Calculated properties

compound; symmetry; functional; remark; total magnetic moment per atom [μB/atom]
cubic CmPd2; Fd-3m; DFT (LDA); not the ground state; 2.31
hexagonal SnFe3Ge2; P6/mmm; MS0; -; 1.01